Ag2GaAl (R3m) | r²SCAN | absorption cross section per unit volume of a small sphere in water from 400 to 700 nm 8.7 μm²/μm³ | absorption cross section per unit volume of a small sphere in water from 700 to 1350 nm 2.6 μm²/μm³